{"compound": "Hg₂S₂SeZn", "space_group": "Cm", "system": "P replacing S (P_{S}) (site 4 of 4), 1 in 12", "method": "DFT (LDA)", "theoretical gap between filled and empty levels [eV]": 0.000}
{"compound": "AsCuZr₄", "space_group": "P4/mcc", "system": "(101) slab, 6.2 Å film", "method": "N12", "theoretical band gap [eV]": 0.0}
{"compound": "Fe₈Sn", "space_group": "I4/mmm", "system": "(001) slab, 7.1 Å film", "method": "DFT-HSE06", "net magnetic moment [μB per atom]": 2.7}
{"compound": "C₂Hf₈N₃", "space_group": "C2/m", "method": "DFT-HSE06", "remark": "doubtful: it includes the strain energy of another functional's geometry", "formation energy [eV per atom]": -1.2}
{"compound": "Ga2BAs3", "space_group": "I-4m2", "system": "neutral Ga vacancy, 54-atom cell", "method": "DFT-r2SCAN", "mean outward shift of the defect site's first shell of neighbours [Å]": -0.219, "largest shift of a host atom [Å]": 0.309}
{"compound": "Bi₂CSc₂Ti₂", "space_group": "I4/mmm", "system": "(001) slab, 14.9 Å film", "method": "DFT-PBEsol", "surface energy [J/m²]": 0.6}
{"compound": "BaGeSn₂", "space_group": "I4̄2m", "method": "HSEsol", "theoretical band gap [eV]": 0.0}
{"compound": "Al₂CuO₄", "space_group": "I4₁/amd", "system": "Mn replacing Cu (Mn_{Cu}), 1 in 4", "method": "DFT-PBEsol", "density of states within about 0.4 eV of the Fermi level [states/eV per atom]": 0.517, "spin polarisation near the Fermi level [%]": -24.86, "net spin moment of the cell [μB]": 6.282, "largest spin moment on one atom [μB]": 3.548}